Simulation summary

Formula  Symmetry  Case  Method  Mean electron effective mass [m_e]
MgCaSrH6  #156  -  r2SCAN  0.47
NaHCl2  #58  +1.5% uniaxial strain along [010]  vdW-DF-cx  0.43